Task: estimate the DFT (PBEsol) result for a freestanding sheet of PtS<sub>2</sub>.
Answer: lattice parameter a 3.536 angstrom, average nearest-neighbour interatomic distance 2.377 angstrom and thickness between the outermost atoms 2.434 angstrom

Task: estimate the PET-OMAD-S (machine-learned potential) result for orthorhombic Y<sub>2</sub>Sc<sub>4</sub>AlN<sub>7</sub> in Imm2 (under uniaxial strain of +2% in the [100] direction).
Answer: ΔE vs. the undeformed cell 5.004 meV per atom and uniaxial stress σ (positive in tension) 6.733 GPa